Task: estimate the optB86b-vdW result for the point defect Bi_Pb in PbSiGe2 in Pmn21 (with 25% bismuth).
Answer: DOS within ~0.4 eV of E_F 0.228 states/eV per atom

Task: estimate the rev-vdW-DF2 result for the point defect S_Mo[0] in MoVS2Se2 in P-6m2 (24 atoms per supercell).
Answer: DOS within ~0.4 eV of E_F 0.447 states/eV per atom, spin polarization near E_F -4.08 %, net spin magnetic moment per cell 3.251 μ_B and maximum spin magnetic moment on a single atom 0.767 μ_B

Q: What does PW91 give for ZrTa2Nb3N6 in Amm2?
A: The DOS within ~0.4 eV of E_F is 0.284 states/eV per atom.

Q: What does DFT (PBEsol) give for Ga substituting for Al in A15 Mo3Al in Pm-3n (1 in 8)?
A: The DOS within ~0.4 eV of E_F is 0.431 states/eV per atom.

Task: estimate the AM05 result for Ti2ZrNbSi8 in Cm.
Answer: DOS within ~0.4 eV of E_F 0.352 states/eV per atom

Task: estimate the r2SCAN meta-GGA result for B1 hafnium nitride (remark: doubtful).
Answer: DOS within ~0.4 eV of E_F 0.296 states/eV per atom

Task: estimate the DFT (PBE) result for Cr3Fe in Fm-3m (remark: not the ground state).
Answer: DOS within ~0.4 eV of E_F 1.287 states/eV per atom, spin polarization near E_F 40.77 % and maximum spin magnetic moment on a single atom 1.577 μ_B

Q: What does DFT (PBE) give for GaAlNAs in R3m?
A: The DOS within ~0.4 eV of E_F is 0.146 states/eV per atom.

Task: estimate the DFT (PBEsol) result for the point defect v_Co[0] (site 1 of 2) in LiCo2 in P63/mmc (36 atoms per supercell).
Answer: DOS within ~0.4 eV of E_F 0.986 states/eV per atom, spin polarization near E_F -57.47 %, net spin magnetic moment per cell 34.34 μ_B and maximum spin magnetic moment on a single atom 1.764 μ_B

Task: estimate the WC result for Au3Ag2Cu7 in P-4m2 (remark: doubtful).
Answer: DOS within ~0.4 eV of E_F 0.248 states/eV per atom

Task: estimate the vdW-DF-C09 result for the point defect W_Ta in ordered Ta0.5Nb0.5Ru in P4/mmm (biaxial ε_∥ = -0.8% on (001), 25% W).
Answer: DOS within ~0.4 eV of E_F 0.856 states/eV per atom

Task: estimate the r2SCAN meta-GGA result for a neutral C vacancy in Hf4CN3 in Cmmm (32-atom cell).
Answer: DOS within ~0.4 eV of E_F 0.271 states/eV per atom

Task: estimate the TPSS result for the point defect v_Hf[0] in ZrSi2-type hafnium digermanide (30 atoms per supercell).
Answer: DOS within ~0.4 eV of E_F 0.269 states/eV per atom

Task: estimate the DFT (PBE) result for zirconium nitride in I4/mmm ((001) biaxial strain, ε_∥ = +3%).
Answer: DOS within ~0.4 eV of E_F 0.346 states/eV per atom

Task: estimate the DFT (PBEsol) result for a neutral Li vacancy in LiC6 in P6/mmm (42-atom cell) (remark: doubtful).
Answer: DOS within ~0.4 eV of E_F 0.163 states/eV per atom

Task: estimate the DFT (PBEsol) result for NbSi3C4 in P3m1.
Answer: DOS within ~0.4 eV of E_F 0.315 states/eV per atom

Task: estimate the r2SCAN meta-GGA result for the point defect v_N[0] (site 4 of 4) in Ti7NbN8 in C2/m (32 atoms per supercell).
Answer: DOS within ~0.4 eV of E_F 0.410 states/eV per atom

Task: estimate the r2SCAN+D3(BJ)-ATM+SOC result for the point defect Ti_Ta[0] in TiNb2TaC4 in P2/m (32 atoms per supercell).
Answer: DOS within ~0.4 eV of E_F 0.321 states/eV per atom

Task: estimate the r2SCAN+D3(BJ)+SOC result for PdTiMoS6 in Cm.
Answer: DOS within ~0.4 eV of E_F 0.211 states/eV per atom

Q: What does DFT (PBEsol) give for the point defect O_i[0] in TaNbMoP3 in P3m1 (+1% biaxial strain in the (0001) plane, 24-atom supercell)?
A: The DOS within ~0.4 eV of E_F is 0.384 states/eV per atom.

Q: What does DFT (PBE) give for the point defect v_W[0] in HfWN2 in P-6m2 (36 atoms per supercell)?
A: The DOS within ~0.4 eV of E_F is 0.368 states/eV per atom.

Task: estimate the vdW-DF result for alpha-silver(II) fluoride in Pbca.
Answer: DOS within ~0.4 eV of E_F 0.633 states/eV per atom

Q: What does PBE+D3 give for a neutral C-on-Ge antisite in Si2CGe in R3m (28-atom cell)?
A: The DOS within ~0.4 eV of E_F is 0.218 states/eV per atom.

Q: What does PBE+D3(BJ) give for the point defect Sb_Se (site 2 of 4) in NbSeTe in P3m1 (with 25% antimony)?
A: The DOS within ~0.4 eV of E_F is 0.772 states/eV per atom.